{"compound": "SnSi4C3Ge2", "space_group": "I-4m2", "method": "DFT (r2SCAN)", "DOS near EF (about ±0.2 eV) [states/eV per atom]": 0.125}
{"compound": "PtSn4-type IrSn4", "system": "(001) facet, 9.5 Å film", "method": "r²SCAN+SOC", "remark": "doubtful", "DOS near EF (about ±0.2 eV) [states/eV per atom]": 0.591}
{"compound": "orthorhombic ordered NiGe0.5Si0.5", "space_group": "Pmc2_1", "system": "(010) facet, 5.6 Å film", "method": "DFT-PBE", "DOS near EF (about ±0.2 eV) [states/eV per atom]": 0.626}
{"compound": "orthorhombic palladium disulfide", "space_group": "Pbca", "system": "(100) facet, 8.3 Å film", "method": "WC", "DOS near EF (about ±0.2 eV) [states/eV per atom]": 0.330}
{"compound": "orthorhombic PdCuSn2", "space_group": "Pnnm", "system": "(010) facet, 3.5 Å film", "method": "RPBE", "remark": "doubtful", "DOS near EF (about ±0.2 eV) [states/eV per atom]": 0.465}
{"compound": "fcc gold", "system": "(311) facet, 8.6 Å film", "method": "DFT-PBEsol", "DOS near EF (about ±0.2 eV) [states/eV per atom]": 0.322}
{"compound": "CaGe2", "space_group": "P63mc", "system": "(11-20) surface, 4.0 Å film", "method": "DFT-PBEsol", "DOS near EF (about ±0.2 eV) [states/eV per atom]": 0.326}
{"compound": "PbSnTe2", "system": "(110) film, about 10 Å thick ({100} on the underlying cubic axes), with Pt for the outermost Sn", "method": "r²SCAN+rVV10", "remark": "doubtful", "DOS near EF (about ±0.2 eV) [states/eV per atom]": 0.603}